DFT results

## polar orthorhombic (Pca21) ZrO2 with In on 6.25% of the cation sites and compensating vacancies on 1.56% of the O sites, (111) film at +2% biaxial strain, one quasi-random Zr30In2O63 cell, uniform polarization reversal through the tetragonal structure
r2SCAN+rVV10 results
volume per cation site (at the transition state): 34.62 Å³
computed band gap (at the transition state): 3.96 eV

## wz-GaN:Ca,Sn with 25% Ca and 25% Sn as percentages of all cation sites, stress-free, single Ga₂₄Ca₁₂Sn₁₂N₄₈ special quasirandom structure, lowest-barrier path found without constraints for polarization reversal in 48 formula units
r2SCAN+rVV10 results
volume per cation site (at the transition state): 27.61 Å³
c/a ratio (at the transition state): 1.563
computed band gap (at the transition state): 0.51 eV

## layered hexagonal (held flat) GaN with Li on 12.5% of the cation sites and Hf on 25% of the cation sites, stress-free, one quasi-random Ga30Hf12Li6N48 cell
r2SCAN+rVV10 results
volume per cation site: 23.52 Å³
c/a ratio: 1.328

## polar orthorhombic (Pca21) HfO2 with Al on 12.5% of the cation sites and W on 6.25% of the cation sites, stress-free, one quasi-random Hf26Al4W2O64 cell
r2SCAN+rVV10 results
volume per cation site: 32.72 Å³
mean polar displacement of the anions from their fluorite sites: 0.195 Å

## Pca2₁ Hf₀.₅Zr₀.₅O₂ with 6.25% Sn on the cation sites, biaxially strained (+2%) (111) film, single Hf₁₅Zr₁₅Sn₂O₆₄ SQS, coherent polarization reversal by exchange of the polar and nonpolar spacer layers
r2SCAN+rVV10 results
remark: another path to the same state is lower
volume per cation site (at the transition state): 35.70 Å³
computed band gap (at the transition state): 4.77 eV

## polar orthorhombic (Pca21) Hf0.5Zr0.5O2 with Zn on 3.12% of the cation sites and compensating vacancies on 1.56% of the O sites, (001) film at +2% biaxial strain, one quasi-random Zr16Hf15ZnO63 cell, uniform polarization reversal through the tetragonal structure
r2SCAN+rVV10 results
remark: the band's highest image may be no saddle; the tetragonal structure is no minimum here, so the path may pass by others
volume per cation site (at the transition state): 34.51 Å³
computed band gap (at the transition state): 4.35 eV

## polar orthorhombic (Pca21) Hf0.5Zr0.5O2 with Y on 12.5% of the cation sites and compensating vacancies on 3.12% of the O sites, (001) film at +2% biaxial strain, one quasi-random Hf14Zr14Y4O62 cell, uniform polarization reversal with the polar and spacer layers swapping roles
r2SCAN+rVV10 results
volume per cation site (at the transition state): 35.11 Å³
computed band gap (at the transition state): 4.31 eV

## cation-deficient wurtzite AlN with 2.08% of cation sites vacant to compensate Zr on 6.25% of cation sites, (0001) thin film, -2% epitaxial strain, one Al₄₄Zr₃N₄₈ SQS supercell, lowest unconstrained path found for ferroelectric switching of 48 f.u.
r2SCAN+rVV10 results
volume per cation site (at the transition state): 21.21 Å³
c/a ratio (at the transition state): 1.667
computed band gap (at the transition state): 3.00 eV

## NaCl-type AlN with 25% Be and 25% Ti substitution on the cation sublattice, fully relaxed Al₂₄Be₁₂Ti₁₂N₄₈ supercell, one special quasi-random structure
r2SCAN+rVV10 results
volume per cation site: 16.98 Å³

## wurtzite AlN with Ca on 8.33% of the cation sites and Zr on 8.33% of the cation sites, (0001) film at 0% biaxial strain, one quasi-random Al40Ca4Zr4N48 cell, uniform polarization reversal through the layered hexagonal structure
r2SCAN+rVV10 results
volume per cation site (at the transition state): 20.30 Å³
c/a ratio (at the transition state): 1.422
computed band gap (at the transition state): 1.92 eV

## antipolar Pbca phase of ZrO₂ with Mg substituted on 6.25% of the cation sites and 3.12% of the O sites vacant for charge compensation, lattice-matched to the polar phase's (111) plane under 0% biaxial strain, own minimum-energy orientation, cation disorder from a single Zr₃₀Mg₂O₆₂ SQS
r2SCAN+rVV10 results
volume per cation site: 33.84 Å³
mean in-plane stress (positive if tensile): 2.7 GPa

## Y-doped orthorhombic Pbcn HfO₂ with 6.25% of cation sites doped and charge-compensating O vacancies on 1.56% of O sites, lattice-matched to the polar phase's (001) plane under -3% biaxial strain, own minimum-energy orientation, cation disorder from a single Hf₃₀Y₂O₆₃ SQS
r2SCAN+rVV10 results
volume per cation site: 35.75 Å³
mean in-plane stress (positive if tensile): -6.8 GPa

## ZrO₂ in the polar orthorhombic phase (space group Pca2_1, No. 29) with uncompensated V_O on 3.12% of O sites, (111) film, in-plane strain -2% (biaxial), Zr₃₂O₆₂ cell, uniform P → −P with polar and spacer layers swapped
r2SCAN+rVV10 results
volume per cation site (at the transition state): 33.42 Å³
computed band gap (at the transition state): 1.44 eV

## Tb-substituted polar orthorhombic Hf₀.₅Zr₀.₅O₂ with Tb on 18.8% of cation sites and 4.69% of the O sites vacant to compensate it, fully relaxed Hf₁₃Zr₁₃Tb₆O₆₁ supercell, one special quasi-random structure
r2SCAN+rVV10 results
remark: the polar phase is strongly distorted; a more distorted form of the stress-free polar phase is lower
volume per cation site: 34.65 Å³
mean polar displacement of the anions from their fluorite sites: 0.185 Å

## antipolar Pbca phase of HfO₂ with Sc substituted on 6.25% of the cation sites and 1.56% of the O sites vacant for charge compensation, lattice-matched to the polar phase's (111) plane under +2% biaxial strain, own minimum-energy orientation, cation disorder from a single Hf₃₀Sc₂O₆₃ SQS
r2SCAN+rVV10 results
volume per cation site: 33.82 Å³
mean in-plane stress (positive if tensile): 8.6 GPa

## orthorhombic Pca2₁ ZrO₂, (011) film, ε_xx = ε_yy = +2%, lowest unconstrained switching pathway found, 32 f.u. switched
r2SCAN+rVV10 results
volume per cation site (at the transition state): 34.44 Å³
computed band gap (at the transition state): 4.35 eV

## ZrO₂ in the antipolar orthorhombic Pbca structure with a non-compensated O vacancy content of 1.56% (per O site), coherent with the polar phase's (111) plane at +2% biaxial strain, in its own energetically preferred orientation, Zr₃₂O₆₃ simulation cell
r2SCAN+rVV10 results
volume per cation site: 34.47 Å³
mean in-plane stress (positive if tensile): 7.8 GPa

## antipolar Pbca phase of Hf₀.₇₅Zr₀.₂₅O₂ with Ba substituted on 6.25% of the cation sites and 3.12% of the O sites vacant for charge compensation, fully relaxed Hf₂₃Zr₇Ba₂O₆₂ supercell, one special quasi-random structure
r2SCAN+rVV10 results
volume per cation site: 33.75 Å³

## Ca-substituted polar orthorhombic ZrO₂ with Ca on 6.25% of cation sites and 3.12% of the O sites vacant to compensate it, (111) film, 0% biaxial strain, Zr₃₀Ca₂O₆₂ SQS cell, homogeneous polarization switching via Pbcm with O crossing the cation planes
r2SCAN+rVV10 results
remark: the polar phase is strongly distorted
volume per cation site (at the transition state): 33.64 Å³
computed band gap (at the transition state): 3.70 eV

## zinc blende AlN with Sr on 4.17% of the cation sites and Ti on 4.17% of the cation sites, stress-free, one quasi-random Al44Sr2Ti2N48 cell
r2SCAN+rVV10 results
volume per cation site: 21.61 Å³

## polar orthorhombic (Pca21) HfO2 with Mg on 6.25% of the cation sites and Mo on 6.25% of the cation sites, stress-free, one quasi-random Hf28Mg2Mo2O64 cell, uniform polarization reversal through the tetragonal structure
r2SCAN+rVV10 results
remark: the tetragonal structure is distorted
volume per cation site (at the transition state): 33.23 Å³
computed band gap (at the transition state): 2.45 eV

## lanthanum- and scandium-doped Pca2_1 ZrO₂ with the two dopants on 6.25% and 6.25% of the cation sites respectively and 3.12% of the O sites vacant for charge compensation, zero stress, one Zr₂₈La₂Sc₂O₆₂ SQS supercell, coherent switching, oxygen moving across the cation planes, Pbcm pathway
r2SCAN+rVV10 results
remark: a more distorted form of the stress-free polar phase is lower
volume per cation site (at the transition state): 33.86 Å³
computed band gap (at the transition state): 3.73 eV

## polar o-HfO₂ co-doped on the cation sublattice with Ca (6.25%) and Ta (12.5%), fully relaxed Hf₂₆Ta₄Ca₂O₆₄ supercell, one special quasi-random structure
r2SCAN+rVV10 results
volume per cation site: 33.17 Å³
mean polar displacement of the anions from their fluorite sites: 0.282 Å

## wurtzite AlN with Be on 8.33% of the cation sites and Si on 8.33% of the cation sites, stress-free, one quasi-random Al40Be4Si4N48 cell, uniform polarization reversal through the layered hexagonal structure
r2SCAN+rVV10 results
volume per cation site (at the transition state): 18.90 Å³
c/a ratio (at the transition state): 1.288
computed band gap (at the transition state): 3.74 eV